Simulation summary

cubic Al$_{2}$Pt in #225, Cl$_{i}$, preferred site, Cl with 3 Pt and 4 Al as neighbors, host Al displaced from regular lattice positions / DFT-r2SCAN / energy quantum of the softest of the three localised chlorine vibrations with the host held fixed 12 meV / Cl LVM energy (middle of 3 modes, fixed host) 13 meV / ħω_max of the three Cl modes (fixed host) 33 meV
cubic Al$_{2}$Au in #225, Cl$_{i}$, preferred site, Cl with 4 Al and 1 Au as neighbors, host Au displaced from regular lattice positions / DFT-r2SCAN / energy quantum of the softest of the three localised chlorine vibrations with the host held fixed 11 meV / Cl LVM energy (middle of 3 modes, fixed host) 11 meV / ħω_max of the three Cl modes (fixed host) 23 meV
cubic Mo in #229, bound vacancy–chlorine pair, Cl in 9-fold Mo coordination / DFT-r2SCAN / energy quantum of the softest of the three localised chlorine vibrations with the host held fixed 23 meV / Cl LVM energy (middle of 3 modes, fixed host) 27 meV / ħω_max of the three Cl modes (fixed host) 27 meV
cubic AlRu in #221, Cl bound to the Ru vacancy, Cl coordinated by 8 Al and 3 Ru / DFT-r2SCAN / energy quantum of the softest of the three localised chlorine vibrations with the host held fixed 13 meV / Cl LVM energy (middle of 3 modes, fixed host) 16 meV / ħω_max of the three Cl modes (fixed host) 22 meV
cubic AlSc in #221, Cl bound to the Sc vacancy, Cl with 1 Al and 4 Sc neighbors, one Al having left its site to become an antisite on the Sc sublattice / DFT-r2SCAN / energy quantum of the softest of the three localised chlorine vibrations with the host held fixed 22 meV / Cl LVM energy (middle of 3 modes, fixed host) 35 meV / ħω_max of the three Cl modes (fixed host) 38 meV
cubic AlIr in #221, Cl$_{i}$ migration, highest-energy TS for 3D migration, Cl coordination: 4 Al + 2 Ir / DFT-r2SCAN (remark: the real crystal is probably full of vacancies, unlike this ideal one) / energy ħω of the lower of the two Cl modes transverse to the diffusion path (frozen lattice) 51 meV / vibrational quantum of Cl for the higher of two modes orthogonal to the reaction coordinate (rigid host) 69 meV